Computed values

MACE-MPA-0 (machine-learned potential) gives bcc Fe in Im-3m, no. 229 a polycrystalline longitudinal sound velocity of 6.570 km/s, a v_t (polycrystal) of 3.563 km/s and a Debye temperature (elastic) of 518.4 K. Experiment gives Fe (Im-3m) a longitudinal speed of sound of 5950 m/s, or 5.95 km/s (polycrystal, electrolytic), a transverse speed of sound of 3.23 km/s (polycrystal, 293 K) and a Debye temperature of 470 K (α (bcc), ferromagnetic).